DFT results

L21 FeCo2In (110), 4.2 Å film by MACE-MPA-0 (machine-learned potential) → specific surface energy 1.35 J m⁻²
TiNbSi4 [F222], (110) surface, 4.1 Å film by r2SCAN+SOC (remark: doubtful: it includes the strain energy of another functional's geometry) → specific surface energy 2.00 J m⁻²
hexagonal SrCuSb (11-20) [P63/mmc], 8.9 Å film by PBEsol → specific surface energy 0.88 J m⁻²
orthorhombic BaI2 [Pnma], (001) surface, 21.7 Å film by SevenNet-0+D3(BJ) (machine-learned potential) → specific surface energy 0.25 J m⁻²
FeCo2Si [Fm-3m], (110) surface, 7.8 Å film by PBEsol → specific surface energy 2.20 J m⁻²
TlGaAlP3 [Imm2], (010) surface, 4.0 Å film by PET-OMAD-S (machine-learned potential) → specific surface energy 0.63 J m⁻²
tetragonal Ni3IrGe2Si2 (100) [I4mm], 6.9 Å film by PBE → specific surface energy 0.96 J m⁻²
zinc-blende GaSb (110), 17.6 Å film by PBE → specific surface energy 0.45 J m⁻²
2H-LiNbS2 (10-10), 14.4 Å film by PBEsol → specific surface energy 1.61 J m⁻²
chalcopyrite MgGeAs2 (110), 10.6 Å film by LDA → specific surface energy 0.76 J m⁻²
orthorhombic HfTiCSi (100) [Pmn21], 9.1 Å film by SevenNet-0 (machine-learned potential) → specific surface energy 2.10 J m⁻²
hexagonal AgIn (11-20) [P-6m2], 6.5 Å film by PBE → specific surface energy 0.43 J m⁻²
AlGaP2 [P3m1], (11-20) surface, 9.7 Å film by LDA (remark: doubtful: it includes the strain energy of another functional's geometry) → specific surface energy 0.93 J m⁻²
orthorhombic PtNiSi2 (010) [Pmc21], 17.6 Å film by SevenNet-0 (machine-learned potential) → specific surface energy 1.62 J m⁻²
hexagonal PtPb (10-10) [P63/mmc], 15.2 Å film by PBE → specific surface energy 0.59 J m⁻²
Ni2GeSi [Pmc21], (010) surface, 16.9 Å film by PBE (remark: doubtful: it includes the strain energy of another functional's geometry) → specific surface energy 2.05 J m⁻²
hexagonal NaMo3Se3 (0001) [P63/m], 4.5 Å film by PW91 (remark: doubtful: it includes the strain energy of another functional's geometry) → specific surface energy 1.01 J m⁻²
rhombohedral CsBrF6 (11-20) [R-3], 8.0 Å film by PBE+D3 (remark: doubtful: it includes the strain energy of another functional's geometry) → specific surface energy 0.16 J m⁻²
trigonal In2AlSb2As (11-20) [P3m1], 11.1 Å film by LDA (remark: doubtful: it includes the strain energy of another functional's geometry) → specific surface energy 0.58 J m⁻²
rhombohedral ordered AgCl0.5Br0.5 (11-20) [R-3m], 6.1 Å film by PET-OMat-S (machine-learned potential) → specific surface energy 0.28 J m⁻²
tetragonal CoNiCdGe (110) [P4mm], 8.0 Å film by PBEsol → specific surface energy 1.25 J m⁻²
MoPt2-type VNi2 (001), 14.8 Å film by r2SCAN (remark: doubtful: it includes the strain energy of another functional's geometry) → specific surface energy 2.99 J m⁻²
orthorhombic Ta3Ge4Si2 (001) [C222], 13.4 Å film by PBEsol → specific surface energy 2.00 J m⁻²
trigonal HfW5N6 (10-10) [P-31m], 8.6 Å film by SevenNet-l3i5 (machine-learned potential) → specific surface energy 2.03 J m⁻²
orthorhombic CuBiTeSe (010) [Pmc21], 8.7 Å film by PBE → specific surface energy 0.13 J m⁻²
PbAl2HfO6 [P-3m1], (11-20) surface, 5.2 Å film by PBE → specific surface energy 0.57 J m⁻²
CaPtGa [Pnma], (010) surface, 4.4 Å film by PBEsol → specific surface energy 1.00 J m⁻²
tetragonal Li3PS4 (100) [I-42m], 11.2 Å film by LDA (remark: doubtful: it includes the strain energy of another functional's geometry) → specific surface energy 0.62 J m⁻²
cubic Mg3Bi (111) [Pm-3m], 10.5 Å film by PBE+D3(BJ) (remark: doubtful: it includes the strain energy of another functional's geometry) → specific surface energy 0.70 J m⁻²
hexagonal CdTe (10-10), 4.0 Å film by PBEsol → specific surface energy 0.23 J m⁻²
VO2(R), (100) slab, 4.5 Å film by PBEsol → specific surface energy 0.83 J m⁻²
monoclinic Sc2TiSiO7 (010) [Cm], 12.9 Å film by LDA → specific surface energy 1.47 J m⁻²